Calculated properties

hybrid DFT (HSE06) predicts that the (100) surface of FeRh2S4 (Fd-3m) (ending in Fe over 2 S, from the bulk band edges) has an E_vac − E_CBM of 4.89 eV.
hybrid DFT (HSE06) gives HgCu2GeSeS3(110) (Cm, No. 8) (top layer half a layer of Hg, then S, from the bulk band edges) an E_vac − E_CBM of 4.64 eV.
hybrid DFT (HSE06) gives AlGaCu2O4(10-10) (P-3m1, No. 164) (top layer CuO2, then GaAl, from the bulk band edges) an E_vac − E_CBM of 3.10 eV.
DFT (r2SCAN) predicts that the (110) surface of omeiite (OsAs2) (Pnnm, No. 58) (top layer As, then As and 2 Os, from the bulk band edges) has an E_vac − E_CBM of 4.66 eV.
DFT (r2SCAN) predicts that Al4Gd4O11(001) (Pm, No. 6) (top layer 2 O, then Gd and Al2O, from the bulk band edges) has an E_vac − E_CBM of 2.63 eV.
hybrid DFT (HSE06) gives ZrZnMgO4(110) (Imma, No. 74) (top layer half a layer of Zn, then MgZrO4, from the bulk band edges) an E_vac − E_CBM of 1.77 eV.
hybrid DFT (HSE06) gives ZnCdSe2(100) (Pnma, No. 62) (top layer CdSe, then Zn, from the bulk band edges) an E_vac − E_CBM of 4.80 eV.
DFT (r2SCAN) gives Sn2Ho2O7 pyrochlore(110) (top layer half a layer of O, then half a layer of HoSn, half a layer of O and HoSnO3, from the bulk band edges) (remark: 4f levels left out) an E_vac − E_CBM of 2.91 eV.